Simulation summary

crystal	symmetry	system	functional	remark	result	experimental value
MgS	P6_3mc, #186	-	r2SCAN+D3(BJ)	doubtful: it includes the strain energy of another functional's geometry	formation energy -1.70 eV per atom	MgS (niningerite, Fm-3m): formation enthalpy -345.7 kJ/mol (298.15 K)
bcc V	-	Co_V defect, doped with 6.25% cobalt	hybrid DFT (HSE06)	-	density of states within about 0.4 eV of the Fermi level 1.065 states/eV per atom	-
CaRh2Al2	P4/mbm, #127	-	hybrid DFT (HSE06)	-	computed band gap 0.00 eV	-
Mg2ZrRh(1 0 0) surface	I4/mmm, #139	film 4.3 angstroms in thickness	hybrid DFT (HSE06)	-	computed band gap 0.00 eV	-
Ru2PtCuAl2	Cmmm	neutral Ru-on-Cu antisite, 24-atom cell	rev-vdW-DF2	-	density of states within about 0.4 eV of the Fermi level 0.754 states/eV per atom	-
MgMn2O8	P-3m1	sheet, 2 layers	r2SCAN+rVV10	-	ionization potential 8.73 eV	-
Bi2Sb2S3Te3	-	Bi_Te[0] defect (next to 2 Bi and 1 Sb) in a sheet, cell size N_atoms = 20	hybrid DFT (HSE06)	-	computed widest gap near the Fermi level 0.799 eV; computed gap between filled and empty levels 0.000 eV	-
Rh2CuSi	Fm-3m, #225	Zn_Cu defect, site fraction 1/8	DFT (r2SCAN)	-	lattice constant a 5.845 Å; mean distance from the doped site to its 8 nearest neighbours 2.524 Å; change in volume per atom 0.293 %	-
V2Ru3Zn	P4/mmm, #123	-	r2SCAN+SOC	-	density of states within about 0.4 eV of the Fermi level 0.625 states/eV per atom	-
LaCu2GaGe	P4/nmm	(100) surface, 8.4 Å film	HISS	-	density of states within about 0.2 eV of the Fermi level 0.575 states/eV per atom	-
BaInP	P4/nmm, #129	-	DFT-PBEsol	-	elastic constant C33 90.08 GPa; elastic constant C44 9.68 GPa; Poisson's ratio (Hill average) 0.280; longitudinal speed of sound in a polycrystal 3.433 km/s; transverse speed of sound in a polycrystal 1.898 km/s; elastic Debye temperature 199.0 K	-
Hf5Fe4Ga	P4/mmm	(101) surface, 9.2 Å film	DFT (r2SCAN)	-	net magnetic moment 0.49 μB per atom	-
YWB4	Pbam, #55	Zr_Y defect, site fraction 1/8	hybrid DFT (HSE06)	-	computed gap between filled and empty levels 0.000 eV	-
Mn2CoGe	P4/mmm	-	PBEsol+DMFT	-	largest lasting moment of a d shell in the paramagnet 2.459 μB; largest instantaneous moment of a d shell 2.919 μB	-
BiSb3Se6	P2_1/m, #11	S_Se defect (site 4 of 6), site fraction 1/24	DFT (r2SCAN)	-	computed widest gap near the Fermi level 0.608 eV; computed gap between filled and empty levels 0.608 eV	-
LaVNiP2	I-4m2	neutral P vacancy, 25-atom cell	DFT-PBEsol	-	density of states within about 0.4 eV of the Fermi level 0.840 states/eV per atom; spin polarisation near the Fermi level 9.21 %; net spin moment of the cell 6.705 μB; largest spin moment on one atom 1.365 μB	-
BaTaSbO6	P312	-	hybrid DFT (HSE06)	-	formation energy -2.53 eV per atom	-
Ta7V6	R-3m, #166	-	PET-MAD-S 1.6 (machine-learned potential)	-	elastic constant C44 76.25 GPa; Poisson's ratio (Hill average) 0.307; longitudinal speed of sound in a polycrystal 4.553 km/s; transverse speed of sound in a polycrystal 2.403 km/s; elastic Debye temperature 317.1 K	-
La3P2	R-3m, #166	-	r2SCAN+SOC	-	density of states within about 0.2 eV of the Fermi level 0.901 states/eV per atom	-
Au5Sn2Sb2	C2/m, #12	-	hybrid DFT (HSE06)	doubtful: it includes the strain energy of another functional's geometry	formation energy 0.01 eV per atom	-
ScHfZn2(1 1 0) surface	P4/mmm, #123	film 6.9 angstroms in thickness	DFT (r2SCAN)	-	mean distance to the nearest neighbour 2.814 Å; distance between the film's outermost nuclei 5.001 Å; shortest distance between two atoms 2.764 Å	-
ScAlO3	P2_1/m, #11	-	hybrid DFT (HSE06)	-	lattice constant a 5.155 Å; lattice constant b 3.234 Å; lattice constant c 7.428 Å; density 3.371 g/cm³; mean distance to the nearest neighbour 1.846 Å; β of the conventional cell 107.4 °	ScAlO3 (perovskite, Pnma): density 4.28 g/cm³
IrRh2Co4	C2/m, #12	-	DFT-PBEsol	-	net magnetic moment 1.02 μB per atom	-
CaZrMn4Si4	P4/mmm	Hf substituting for Zr, 1 in 4	DFT (r2SCAN)	-	substitution energy 0.35 eV	-